Relaxed structures from a DFT study of interstitial Li at the C core of the basal 30° Shockley partial in SiC (P63mc)

They can include metastable forms and reference structures, such as a clean host or a free molecule. Learned potentials proposed many of the starting structures, and made any amorphous part.

The defect in the dipole's cell (C448LiSi448, net moment 1 μB), relaxed in r2SCAN:
897
Lattice="19.1785 -20.1684 -0.681 18.2296 20.1684 0.7312 0 0 12.3107" pbc="T T T"
Si 20.82 -2.2 0.133
C 15.399 -0.331 0.083
C 17.267 -17.957 0.191
Si 20.829 -17.333 0.195
C 20.885 -15.442 0.25
C 20.898 -5.353 0.242
Si 19.108 -4.73 0.228
C 19.054 -2.835 0.158
C 24.433 -2.8 0.185
Si 15.497 -2.223 0.191
Si 26.209 -2.137 0.197
C 15.551 -15.435 0.286
Si 19.111 -14.811 0.261
C 19.141 -12.914 0.292
C 24.502 -12.926 0.317
Si 15.585 -12.29 0.326
Si 20.925 -12.29 0.293
C 15.593 -10.404 0.325
C 20.932 -10.398 0.304
Si 17.37 -9.774 0.303
Si 22.714 -9.762 0.325
C 17.363 -7.88 0.284
C 22.707 -7.86 0.318
Si 15.584 -7.264 0.298
Si 20.919 -7.245 0.284
C 15.565 -5.378 0.27
Si 13.785 -4.763 0.31
Si 24.474 -4.696 0.278
C 13.746 -2.867 0.271
Si 10.25 -2.32 0.337
C 13.806 -12.904 0.365
C 10.257 -10.391 0.427
C 26.287 -10.399 0.385
Si 12.037 -9.776 0.375
C 12.033 -7.893 0.355
Si 10.253 -7.287 0.416
Si 26.285 -7.21 0.393
C 10.25 -5.413 0.42
C 26.281 -5.298 0.359
Si 28.07 -9.766 0.453
C 28.067 -7.854 0.478
Si 8.479 -4.787 0.494
Si 29.895 -4.698 0.544
C 8.486 -2.904 0.532
C 31.673 -5.35 0.597
C 29.94 -2.801 0.604
Si 4.993 -2.222 0.648
Si 8.582 0.225 0.573
C 3.217 -2.846 0.664
Si 31.754 -2.191 0.69
C 5.07 -0.328 0.745
C 31.879 -0.297 0.837
Si 3.318 0.314 0.775
Si 35.419 0.322 0.837
Si 30.143 0.345 0.91
C 3.421 2.203 0.872
Si 7.032 2.788 0.94
C 8.844 2.117 0.991
C 30.201 2.242 1.026
Si 33.738 2.845 0.961
C 7.09 4.686 1.001
Si 5.296 5.337 0.966
Si 7.109 7.867 1.042
Si 28.48 2.971 1.142
Si 10.694 5.304 1.127
Si 32.017 5.373 1.07
C 10.691 7.214 1.129
C 28.49 4.827 1.163
Si 26.71 5.42 1.241
C 26.709 7.298 1.232
Si 12.474 7.856 1.209
Si 28.488 7.903 1.173
C 12.465 9.755 1.218
Si 24.927 10.399 1.227
C 24.929 12.281 1.222
Si 12.473 12.924 1.249
C 24.998 2.252 1.316
C 12.497 4.689 1.262
C 23.183 4.753 1.323
Si 16.079 5.35 1.33
Si 21.406 5.372 1.343
C 16.053 7.245 1.286
C 21.385 7.264 1.31
Si 17.829 7.876 1.306
Si 23.155 7.896 1.285
C 17.819 9.765 1.293
C 23.15 9.776 1.266
Si 14.249 10.391 1.263
Si 19.597 10.399 1.292
C 14.253 12.291 1.282
C 19.603 12.292 1.299
Si 17.827 12.915 1.308
Si 23.157 12.907 1.269
C 17.852 14.804 1.339
C 23.173 14.79 1.299
Si 16.08 15.438 1.338
Si 21.408 15.43 1.336
Si 25.075 0.353 1.437
Li 10.601 1.167 1.358
C 14.35 2.192 1.426
C 19.708 2.215 1.428
Si 12.552 2.807 1.352
Si 17.921 2.838 1.427
Si 23.225 2.865 1.372
C 17.867 4.726 1.36
C 16.131 17.333 1.4
Si 17.92 17.964 1.416
C 23.343 -0.297 1.526
Si 19.81 0.32 1.534
C 18 19.859 1.494
C 18.062 -0.323 1.574
Si 14.465 0.302 1.6
C 19.928 -17.959 1.72
Si 18.165 -17.328 1.739
C 16.396 -2.847 1.73
C 21.731 -2.823 1.695
Si 18.154 -2.212 1.685
Si 23.503 -2.182 1.689
C 12.667 -0.351 1.683
C 18.213 -15.439 1.794
Si 16.446 -14.806 1.825
Si 21.79 -14.814 1.798
C 21.818 -12.915 1.831
Si 18.252 -12.292 1.836
C 18.26 -10.402 1.84
Si 20.039 -9.769 1.839
C 14.695 -7.882 1.846
C 20.031 -7.872 1.825
Si 18.249 -7.255 1.816
C 18.227 -5.366 1.779
C 23.582 -5.334 1.82
Si 16.444 -4.742 1.791
Si 21.784 -4.718 1.775
C 27.207 -2.721 1.816
Si 12.833 -2.244 1.805
C 16.471 -12.913 1.856
Si 12.925 -12.277 1.914
Si 23.605 -12.293 1.853
C 12.928 -10.398 1.906
C 23.61 -10.395 1.87
Si 14.703 -9.774 1.867
Si 25.393 -9.757 1.915
C 25.388 -7.846 1.921
Si 12.914 -7.269 1.882
Si 23.598 -7.23 1.862
C 12.895 -5.38 1.865
Si 11.114 -4.761 1.943
Si 27.192 -4.654 1.904
C 11.069 -2.83 1.95
Si 9.364 -9.775 1.974
C 9.362 -7.898 1.961
Si 7.589 -7.277 2.021
Si 28.966 -7.222 2.035
C 7.598 -5.399 2.043
C 28.976 -5.317 2.052
Si 5.835 -4.752 2.104
Si 7.658 -2.264 2.117
Si 29.052 -2.159 2.144
Si 32.581 -4.722 2.16
C 5.873 -2.858 2.162
C 32.632 -2.825 2.228
Si 2.345 -2.208 2.215
C 7.811 -0.37 2.197
Si 34.431 -2.201 2.266
C 2.417 -0.315 2.292
Si 0.664 0.32 2.315
Si 6.009 0.292 2.279
Si 27.636 0.55 2.348
C 34.52 -0.306 2.365
Si 32.762 0.33 2.402
C 6.119 2.176 2.447
Si 4.338 2.825 2.429
C 29.274 -0.293 2.455
C 32.844 2.219 2.496
C 4.39 4.716 2.49
Si 31.092 2.861 2.566
C 9.782 4.692 2.646
C 31.124 4.75 2.615
Si 7.986 5.331 2.568
C 8.004 7.234 2.589
C 27.62 2.369 2.705
Si 9.745 2.826 2.692
Si 29.37 5.418 2.695
C 29.377 7.296 2.704
Si 9.792 7.854 2.659
C 9.787 9.758 2.682
Si 11.57 10.395 2.747
Si 25.852 2.918 2.825
C 25.827 4.791 2.798
Si 13.399 5.335 2.806
Si 24.055 5.397 2.845
C 13.376 7.233 2.764
C 24.044 7.282 2.821
Si 15.156 7.867 2.813
Si 20.495 7.884 2.847
Si 25.818 7.903 2.777
C 15.145 9.759 2.808
C 20.486 9.77 2.83
C 25.816 9.777 2.758
Si 16.926 10.395 2.83
Si 22.262 10.402 2.809
C 11.57 12.301 2.773
C 16.932 12.291 2.842
C 22.267 12.29 2.81
Si 15.153 12.916 2.831
Si 20.495 12.914 2.839
C 11.59 2.139 2.888
C 22.357 2.23 2.93
C 15.192 4.714 2.871
C 20.528 4.736 2.894
Si 18.748 5.361 2.891
C 18.722 7.255 2.851
C 15.178 14.807 2.862
C 20.516 14.8 2.869
Si 18.748 15.436 2.887
C 18.793 17.329 2.945
C 26.055 -0.247 2.99
Si 22.448 0.335 3.046
C 17.041 2.205 2.976
Si 15.248 2.828 2.955
Si 20.579 2.848 2.953
C 15.407 -0.335 3.13
C 20.701 -0.312 3.092
Si 17.156 0.31 3.088
C 19.052 -2.835 3.238
Si 20.817 -2.2 3.213
C 17.267 -17.957 3.268
Si 20.83 -17.333 3.271
C 20.885 -15.442 3.327
Si 19.111 -14.811 3.338
C 15.565 -5.378 3.344
C 20.897 -5.354 3.321
Si 19.107 -4.73 3.307
C 13.746 -2.87 3.33
C 24.449 -2.787 3.261
Si 15.496 -2.225 3.256
Si 26.237 -2.117 3.281
Si 11.819 0.238 3.335
C 15.552 -15.434 3.363
C 13.807 -12.904 3.442
C 19.141 -12.914 3.37
C 24.498 -12.921 3.395
Si 15.586 -12.29 3.402
Si 20.925 -12.29 3.371
C 15.593 -10.404 3.4
C 20.932 -10.398 3.381
Si 17.37 -9.774 3.379
Si 22.714 -9.763 3.403
C 12.033 -7.893 3.432
C 17.363 -7.88 3.36
C 22.706 -7.862 3.396
Si 15.584 -7.264 3.375
Si 20.919 -7.245 3.362
C 26.283 -5.298 3.435
Si 13.786 -4.763 3.382
Si 24.48 -4.689 3.356
C 10.257 -10.389 3.505
C 26.287 -10.399 3.464
Si 12.037 -9.776 3.451
Si 28.07 -9.765 3.531
Si 10.253 -7.288 3.485
Si 26.285 -7.21 3.47
C 10.248 -5.416 3.49
C 28.067 -7.854 3.555
Si 8.476 -4.792 3.583
Si 29.894 -4.699 3.627
C 8.475 -2.916 3.644
Si 10.229 -2.317 3.597
C 31.672 -5.35 3.675
C 3.218 -2.846 3.736
C 29.936 -2.803 3.694
Si 4.995 -2.221 3.719
Si 31.748 -2.187 3.775
C 5.075 -0.326 3.792
Si 3.321 0.314 3.834
Si 8.585 0.272 3.842
C 31.859 -0.293 3.933
Si 35.421 0.322 3.915
C 3.423 2.203 3.947
Si 30.102 0.353 4.006
Si 7.012 2.81 4.03
Si 33.738 2.845 4.039
Si 5.291 5.344 4.046
C 8.795 2.152 4.106
C 30.204 2.24 4.11
C 7.076 4.701 4.081
Si 32.018 5.373 4.147
Si 7.108 7.867 4.124
C 10.218 -0.5 4.159
Si 28.475 2.927 4.229
C 28.486 4.803 4.245
Si 10.699 5.316 4.217
C 10.694 7.222 4.209
C 12.501 4.688 4.331
Si 26.713 5.414 4.319
C 26.71 7.295 4.31
Si 12.475 7.858 4.288
Si 28.488 7.906 4.251
C 12.466 9.757 4.296
C 23.15 9.776 4.343
Si 14.25 10.392 4.341
Si 24.927 10.4 4.304
C 24.929 12.282 4.298
Si 12.472 12.924 4.327
Si 23.158 12.908 4.344
C 24.998 2.262 4.39
Si 12.536 2.797 4.43
Si 23.225 2.866 4.447
C 17.866 4.725 4.438
C 23.182 4.754 4.4
Si 16.078 5.349 4.409
Si 21.406 5.373 4.42
C 16.053 7.245 4.364
C 21.385 7.265 4.388
Si 17.829 7.876 4.384
Si 23.155 7.896 4.362
C 17.818 9.765 4.371
Si 19.597 10.399 4.37
C 14.254 12.291 4.36
C 19.603 12.291 4.377
Si 17.827 12.915 4.386
C 17.852 14.804 4.417
C 23.173 14.792 4.373
Si 16.081 15.438 4.416
Si 21.408 15.431 4.411
Si 25.114 0.37 4.497
C 14.356 2.191 4.493
C 19.706 2.215 4.507
Si 17.919 2.836 4.506
C 16.132 17.332 4.477
Si 17.921 17.964 4.494
C 23.364 -0.289 4.586
Si 19.801 0.32 4.614
C 18.001 19.858 4.573
C 18.045 -0.322 4.654
Si 14.549 0.297 4.664
C 19.93 -17.96 4.797
Si 18.165 -17.329 4.816
C 16.386 -2.844 4.808
C 21.736 -2.82 4.769
Si 18.147 -2.211 4.763
Si 23.508 -2.174 4.761
C 12.862 -0.378 4.763
C 18.214 -15.44 4.872
Si 16.446 -14.807 4.903
Si 21.786 -14.81 4.878
C 16.47 -12.912 4.934
C 21.817 -12.912 4.909
Si 18.252 -12.292 4.914
Si 23.605 -12.293 4.933
C 18.26 -10.402 4.918
C 23.61 -10.395 4.949
Si 14.708 -9.779 4.944
Si 20.039 -9.769 4.917
C 14.706 -7.895 4.923
C 20.03 -7.872 4.903
Si 18.247 -7.255 4.894
Si 23.598 -7.23 4.938
C 12.928 -5.42 4.942
C 18.224 -5.365 4.857
C 23.584 -5.334 4.894
Si 16.439 -4.741 4.869
Si 21.786 -4.717 4.851
C 27.198 -2.731 4.897
Si 12.879 -2.274 4.883
Si 12.925 -12.276 4.991
C 12.929 -10.397 4.984
Si 25.393 -9.757 4.994
C 9.365 -7.891 5.039
C 25.388 -7.845 4.999
Si 12.931 -7.289 4.959
Si 11.154 -4.839 5.017
Si 27.189 -4.657 4.982
C 11.169 -3.007 5.019
Si 9.366 -9.772 5.053
Si 7.588 -7.279 5.1
Si 28.965 -7.224 5.113
C 7.59 -5.405 5.123
C 28.974 -5.321 5.13
Si 5.827 -4.756 5.182
Si 32.583 -4.723 5.237
C 5.843 -2.869 5.241
Si 7.599 -2.25 5.197
Si 29.023 -2.147 5.223
C 32.636 -2.828 5.303
Si 2.352 -2.208 5.293
Si 34.433 -2.201 5.343
C 7.613 -0.356 5.293
C 2.435 -0.314 5.369
C 34.526 -0.307 5.44
Si 0.672 0.319 5.393
Si 5.924 0.306 5.367
C 29.161 -0.262 5.516
Si 32.774 0.331 5.471
C 6.092 2.189 5.529
Si 4.326 2.835 5.511
C 32.847 2.22 5.573
Si 31.096 2.863 5.641
C 4.383 4.723 5.568
Si 8 5.317 5.643
Si 9.8 2.754 5.702
C 9.795 4.662 5.715
C 31.126 4.752 5.692
C 8.008 7.227 5.666
Si 9.792 7.854 5.738
C 27.591 2.373 5.779
Si 29.372 5.42 5.764
C 13.375 7.229 5.842
C 29.377 7.297 5.778
C 9.787 9.758 5.761
C 25.816 9.779 5.835
Si 11.57 10.395 5.826
C 10.243 -0.513 5.902
Si 25.838 2.929 5.9
C 25.822 4.798 5.878
Si 13.396 5.327 5.885
Si 24.052 5.4 5.923
C 18.722 7.255 5.929
C 24.042 7.284 5.899
Si 15.155 7.865 5.891
Si 20.495 7.884 5.924
Si 25.818 7.904 5.854
C 15.144 9.758 5.886
C 20.487 9.77 5.908
Si 16.926 10.394 5.907
Si 22.263 10.402 5.887
C 11.57 12.301 5.851
C 16.932 12.29 5.92
C 22.268 12.291 5.888
Si 15.153 12.915 5.909
Si 20.495 12.915 5.916
C 15.179 14.806 5.94
C 20.517 14.801 5.947
C 25.948 -0.285 6.046
C 11.638 2.152 5.953
C 22.361 2.23 6.007
Si 15.239 2.825 6.032
Si 20.581 2.847 6.03
C 15.191 4.712 5.951
C 20.53 4.735 5.971
Si 18.748 5.361 5.969
Si 18.749 15.436 5.965
C 18.797 17.33 6.023
Si 22.46 0.335 6.113
Si 27.59 0.554 6.142
C 17.037 2.205 6.057
C 15.402 -0.332 6.24
C 20.71 -0.312 6.164
Si 11.87 0.264 6.205
Si 17.153 0.311 6.186
C 17.267 -17.957 6.347
C 19.055 -2.835 6.312
C 24.433 -2.8 6.34
Si 15.497 -2.223 6.346
Si 20.821 -2.2 6.288
Si 20.828 -17.333 6.351
C 15.551 -15.435 6.441
C 20.884 -15.442 6.406
Si 19.111 -14.811 6.416
C 19.141 -12.914 6.448
Si 20.925 -12.29 6.449
C 17.363 -7.881 6.439
Si 20.92 -7.245 6.439
C 15.565 -5.379 6.425
C 20.898 -5.354 6.397
Si 19.108 -4.731 6.383
Si 24.474 -4.696 6.434
C 13.748 -2.869 6.429
Si 26.209 -2.137 6.352
C 13.806 -12.904 6.52
C 24.502 -12.926 6.473
Si 15.585 -12.29 6.481
C 15.593 -10.405 6.48
C 20.932 -10.398 6.459
C 26.288 -10.401 6.542
Si 12.037 -9.777 6.53
Si 17.37 -9.774 6.458
Si 22.714 -9.762 6.481
C 12.033 -7.894 6.51
C 22.707 -7.861 6.473
Si 15.584 -7.265 6.453
Si 26.285 -7.21 6.549
C 26.281 -5.299 6.515
Si 13.785 -4.763 6.465
Si 10.249 -2.318 6.492
C 10.257 -10.391 6.582
Si 28.07 -9.766 6.609
C 28.067 -7.854 6.634
Si 10.253 -7.287 6.571
C 10.25 -5.414 6.575
Si 8.479 -4.786 6.649
Si 29.895 -4.698 6.699
C 8.487 -2.906 6.688
Si 8.661 0.253 6.746
C 31.673 -5.35 6.752
C 3.218 -2.846 6.82
C 29.94 -2.801 6.759
Si 4.995 -2.221 6.804
Si 31.753 -2.191 6.845
C 5.07 -0.327 6.902
Si 3.319 0.314 6.931
C 31.879 -0.297 6.992
Si 35.419 0.322 6.992
C 3.419 2.203 7.029
Si 30.143 0.345 7.066
C 8.844 2.118 7.149
Si 7.041 2.789 7.094
Si 33.738 2.845 7.117
Si 5.298 5.337 7.122
C 30.201 2.242 7.181
C 7.088 4.686 7.155
Si 32.017 5.373 7.225
Si 7.11 7.863 7.2
Si 28.48 2.971 7.298
C 28.49 4.827 7.319
Si 10.695 5.299 7.287
C 10.692 7.213 7.286
Si 28.488 7.903 7.328
C 12.498 4.684 7.417
Si 26.71 5.42 7.396
C 16.053 7.245 7.441
C 26.708 7.297 7.387
Si 12.473 7.854 7.365
Si 23.155 7.896 7.44
C 12.466 9.754 7.373
C 17.818 9.764 7.448
C 23.15 9.776 7.421
Si 14.249 10.39 7.418
Si 19.597 10.399 7.448
Si 24.927 10.398 7.382
C 14.253 12.29 7.438
C 24.929 12.28 7.377
Si 12.473 12.924 7.404
Si 23.158 12.908 7.424
C 24.999 2.253 7.471
Si 12.525 2.788 7.508
Si 23.225 2.865 7.527
C 17.867 4.726 7.515
C 23.183 4.753 7.478
Si 16.079 5.349 7.485
Si 21.406 5.372 7.499
C 21.385 7.264 7.466
Si 17.829 7.876 7.461
C 19.603 12.291 7.454
Si 17.827 12.915 7.463
C 17.852 14.804 7.494
C 23.173 14.791 7.454
Si 16.08 15.438 7.494
Si 21.408 15.43 7.491
Si 25.075 0.353 7.592
C 14.342 2.189 7.578
C 19.708 2.215 7.583
Si 17.92 2.837 7.582
C 16.131 17.333 7.555
Si 17.92 17.964 7.572
C 18 19.859 7.65
C 18.066 -0.324 7.727
C 23.344 -0.297 7.682
Si 19.813 0.32 7.689
C 21.731 -2.823 7.85
Si 18.156 -2.212 7.839
Si 23.503 -2.182 7.844
C 12.67 -0.358 7.839
Si 14.46 0.298 7.75
C 19.927 -17.96 7.875
Si 18.165 -17.328 7.894
C 18.213 -15.439 7.949
C 18.228 -5.367 7.934
Si 16.446 -4.744 7.945
Si 21.784 -4.718 7.93
C 16.4 -2.85 7.883
Si 16.446 -14.806 7.98
Si 21.79 -14.815 7.954
C 16.471 -12.913 8.011
C 21.819 -12.915 7.986
Si 18.252 -12.292 7.991
Si 23.606 -12.294 8.009
C 18.26 -10.403 7.996
C 23.61 -10.396 8.026
Si 14.703 -9.774 8.022
Si 20.039 -9.769 7.995
C 14.695 -7.883 8.001
C 20.032 -7.872 7.98
Si 12.914 -7.272 8.036
Si 18.25 -7.255 7.971
Si 23.598 -7.23 8.017
C 12.895 -5.385 8.019
C 23.582 -5.334 7.975
C 27.207 -2.721 7.972
Si 12.833 -2.242 7.957
Si 12.925 -12.277 8.07
C 12.928 -10.399 8.061
Si 9.365 -9.776 8.13
Si 25.393 -9.759 8.071
C 9.362 -7.899 8.116
C 25.388 -7.847 8.076
Si 11.115 -4.761 8.097
Si 27.192 -4.654 8.06
C 11.07 -2.832 8.105
Si 7.589 -7.277 8.176
Si 28.966 -7.223 8.19
C 7.598 -5.401 8.198
C 28.976 -5.317 8.207
Si 5.837 -4.751 8.259
Si 32.581 -4.722 8.315
C 5.875 -2.857 8.317
Si 7.663 -2.26 8.269
Si 29.052 -2.159 8.3
C 7.825 -0.368 8.347
C 32.632 -2.825 8.383
Si 2.345 -2.209 8.37
Si 34.431 -2.201 8.421
C 2.416 -0.315 8.447
Si 6.021 0.291 8.429
C 34.519 -0.306 8.521
Si 0.664 0.32 8.47
Si 27.636 0.55 8.503
C 29.274 -0.293 8.61
Si 32.762 0.33 8.557
C 6.12 2.175 8.599
Si 4.339 2.823 8.584
C 4.391 4.715 8.645
C 32.844 2.219 8.651
Si 31.092 2.861 8.722
Si 7.999 5.312 8.719
C 8.008 7.224 8.744
Si 9.781 2.733 8.773
C 9.79 4.648 8.79
C 31.124 4.75 8.77
Si 9.792 7.851 8.813
C 9.787 9.756 8.838
C 27.62 2.369 8.861
Si 29.37 5.418 8.85
C 13.376 7.229 8.92
C 29.377 7.296 8.859
Si 25.818 7.903 8.933
C 25.815 9.777 8.914
Si 11.569 10.393 8.903
C 11.57 12.3 8.928
C 11.61 2.131 9.049
Si 25.853 2.918 8.98
C 15.192 4.712 9.026
C 20.528 4.736 9.05
C 25.827 4.791 8.954
Si 13.397 5.328 8.958
Si 18.748 5.361 9.046
Si 24.055 5.397 9.001
C 18.722 7.254 9.007
C 24.044 7.282 8.977
Si 15.155 7.865 8.969
Si 20.495 7.884 9.002
C 15.144 9.758 8.963
C 20.486 9.77 8.985
Si 16.926 10.394 8.985
Si 22.262 10.402 8.964
C 16.932 12.29 8.998
C 22.267 12.29 8.965
Si 15.153 12.915 8.986
Si 20.495 12.914 8.994
C 15.178 14.807 9.018
C 20.516 14.8 9.024
Si 18.748 15.436 9.042
C 26.055 -0.247 9.146
C 17.04 2.204 9.131
C 22.357 2.23 9.086
Si 15.243 2.824 9.105
Si 20.579 2.848 9.108
C 18.793 17.329 9.1
C 20.702 -0.312 9.248
Si 17.161 0.309 9.239
Si 22.449 0.335 9.202
C 15.418 -0.339 9.275
C 17.267 -17.957 9.424
Si 20.831 -17.334 9.426
C 19.053 -2.835 9.393
C 24.449 -2.787 9.417
Si 15.501 -2.229 9.407
Si 20.818 -2.2 9.368
Si 26.237 -2.117 9.436
Si 11.796 0.253 9.423
C 15.552 -15.434 9.519
C 20.886 -15.443 9.483
Si 19.112 -14.811 9.493
C 19.141 -12.914 9.525
Si 20.925 -12.29 9.526
C 20.932 -10.398 9.536
Si 17.37 -9.775 9.535
C 17.364 -7.882 9.516
Si 15.586 -7.266 9.53
Si 20.919 -7.245 9.518
C 15.568 -5.381 9.499
C 20.897 -5.354 9.476
Si 13.789 -4.77 9.533
Si 19.107 -4.731 9.463
Si 24.48 -4.689 9.511
C 13.753 -2.883 9.475
C 13.806 -12.904 9.598
C 24.5 -12.924 9.55
Si 15.586 -12.29 9.557
C 15.593 -10.405 9.555
C 26.288 -10.402 9.619
Si 12.037 -9.777 9.607
Si 22.714 -9.764 9.558
C 12.034 -7.894 9.588
C 22.706 -7.862 9.551
Si 10.253 -7.289 9.639
Si 26.285 -7.21 9.625
C 10.249 -5.417 9.645
C 26.283 -5.299 9.59
C 10.256 -10.39 9.66
Si 28.07 -9.767 9.686
C 28.067 -7.854 9.711
Si 8.477 -4.794 9.736
C 31.672 -5.351 9.831
Si 29.894 -4.699 9.782
C 8.477 -2.919 9.797
C 29.936 -2.803 9.849
Si 10.23 -2.315 9.751
C 3.218 -2.846 9.891
Si 4.995 -2.222 9.872
Si 31.748 -2.187 9.93
C 5.076 -0.327 9.942
Si 3.321 0.314 9.987
Si 8.591 0.265 9.986
C 31.859 -0.293 10.088
Si 35.421 0.322 10.07
C 3.424 2.202 10.103
Si 30.102 0.353 10.161
C 8.805 2.14 10.237
Si 7.022 2.805 10.175
Si 33.738 2.845 10.194
C 7.08 4.696 10.235
Si 5.295 5.341 10.2
C 10.223 -0.497 10.308
C 30.204 2.24 10.265
Si 32.018 5.373 10.303
Si 7.11 7.862 10.276
Si 28.475 2.927 10.385
C 28.486 4.803 10.4
Si 10.697 5.298 10.356
C 10.692 7.211 10.361
Si 12.473 7.854 10.442
Si 28.487 7.905 10.406
C 24.998 2.262 10.545
C 12.502 4.682 10.492
Si 26.713 5.414 10.474
C 16.053 7.244 10.519
C 21.385 7.265 10.543
C 26.71 7.295 10.465
Si 17.829 7.876 10.539
Si 23.155 7.896 10.517
C 12.465 9.753 10.451
C 17.818 9.764 10.526
C 23.15 9.776 10.498
Si 14.249 10.39 10.496
Si 19.597 10.398 10.526
Si 24.927 10.399 10.459
C 14.253 12.29 10.515
C 19.603 12.291 10.532
C 24.929 12.282 10.454
Si 12.472 12.923 10.482
Si 17.827 12.915 10.541
Si 23.158 12.908 10.499
C 23.173 14.791 10.527
Si 12.537 2.791 10.578
Si 23.225 2.866 10.602
C 17.866 4.724 10.593
C 23.182 4.754 10.555
Si 16.078 5.348 10.563
Si 21.406 5.373 10.576
C 17.852 14.804 10.572
Si 16.081 15.438 10.572
Si 21.408 15.43 10.566
C 16.132 17.332 10.632
Si 17.921 17.964 10.649
C 23.364 -0.289 10.742
Si 25.114 0.37 10.653
C 14.358 2.186 10.651
C 19.706 2.215 10.662
Si 17.919 2.835 10.66
C 18.001 19.858 10.729
C 12.884 -0.404 10.844
C 18.045 -0.322 10.809
Si 14.564 0.293 10.802
Si 19.801 0.319 10.769
C 21.735 -2.82 10.925
Si 18.148 -2.211 10.918
Si 23.508 -2.174 10.917
C 19.931 -17.961 10.952
Si 18.166 -17.329 10.972
C 18.214 -15.44 11.027
Si 21.787 -14.811 11.032
Si 18.248 -7.255 11.049
C 18.224 -5.365 11.013
C 23.584 -5.334 11.049
Si 16.44 -4.741 11.024
Si 21.786 -4.717 11.007
C 16.386 -2.845 10.964
Si 12.888 -2.294 11.019
Si 16.446 -14.807 11.058
C 16.47 -12.912 11.089
C 21.817 -12.913 11.064
Si 12.925 -12.276 11.147
Si 18.252 -12.292 11.069
Si 23.605 -12.294 11.087
C 12.929 -10.397 11.139
C 18.26 -10.403 11.074
C 23.61 -10.396 11.104
Si 14.708 -9.779 11.1
Si 20.039 -9.769 11.072
Si 25.393 -9.757 11.148
C 14.706 -7.895 11.079
C 20.03 -7.872 11.058
Si 12.931 -7.29 11.115
Si 23.598 -7.23 11.093
C 12.929 -5.42 11.097
Si 27.189 -4.657 11.138
C 27.198 -2.731 11.053
Si 9.366 -9.772 11.208
C 9.365 -7.891 11.195
C 25.388 -7.846 11.153
Si 11.154 -4.841 11.171
C 11.17 -3.007 11.173
Si 7.588 -7.279 11.255
Si 28.965 -7.224 11.268
C 7.59 -5.405 11.279
C 28.974 -5.321 11.286
Si 5.825 -4.759 11.337
Si 7.596 -2.265 11.346
Si 32.583 -4.723 11.392
C 5.839 -2.873 11.396
Si 2.352 -2.209 11.447
Si 29.023 -2.147 11.379
C 7.601 -0.373 11.427
C 32.637 -2.828 11.459
Si 34.433 -2.201 11.498
C 2.435 -0.315 11.523
Si 0.672 0.319 11.547
Si 5.915 0.304 11.515
C 34.526 -0.307 11.595
Si 32.774 0.331 11.626
C 29.161 -0.262 11.671
C 6.098 2.187 11.679
C 32.847 2.22 11.728
Si 4.33 2.834 11.664
C 4.386 4.722 11.723
Si 9.783 2.759 11.817
Si 31.096 2.863 11.796
C 31.126 4.752 11.847
Si 7.998 5.315 11.796
C 8.009 7.225 11.822
C 27.591 2.373 11.934
C 9.796 4.657 11.868
Si 29.372 5.42 11.919
C 29.377 7.297 11.933
Si 9.793 7.851 11.89
C 9.788 9.756 11.915
C 25.822 4.798 12.033
Si 13.397 5.329 12.036
C 13.375 7.229 11.997
Si 15.155 7.866 12.046
Si 25.818 7.904 12.009
C 15.144 9.758 12.041
C 25.816 9.779 11.991
Si 11.57 10.394 11.98
Si 22.263 10.402 12.042
C 11.57 12.3 12.006
C 22.268 12.291 12.043
C 10.257 -0.502 12.069
C 11.65 2.121 12.117
Si 25.838 2.929 12.055
C 15.19 4.712 12.106
C 20.529 4.735 12.127
Si 18.748 5.361 12.124
Si 24.052 5.4 12.078
C 18.722 7.255 12.084
C 24.042 7.284 12.054
Si 20.495 7.884 12.08
C 20.487 9.77 12.063
Si 16.926 10.394 12.063
C 16.932 12.29 12.075
Si 15.153 12.915 12.064
Si 20.495 12.915 12.071
C 15.179 14.806 12.095
C 20.517 14.801 12.102
Si 18.749 15.436 12.12
C 25.948 -0.285 12.202
C 17.038 2.205 12.213
C 22.361 2.23 12.163
Si 15.243 2.825 12.184
Si 20.581 2.847 12.185
C 18.797 17.33 12.178
C 20.709 -0.312 12.321
Si 11.957 0.197 12.269
Si 17.152 0.311 12.34
Si 22.46 0.335 12.269
Si 27.59 0.554 12.297
